Calculated properties

triclinic MgH₅AsO₆ (No. 1) / r2SCAN+rVV10 / V/N 7.5 Å³/atom
tetragonal LiPrS₂ (No. 141) / HSE06 hybrid DFT (remark: 4f levels left out) / computed energy band gap 2.71 eV
hexagonal Zr₆FeAl₂ (No. 189) / r2SCAN meta-GGA / shear modulus 52 GPa / tensile modulus 133 GPa
triclinic cobalt hexafluorozirconate (CoZrF₆) (No. 2) / r2SCAN+U / ρ 3.67 g cm⁻³ / signed distance to the hull of all other phases (positive above) 20 meV/atom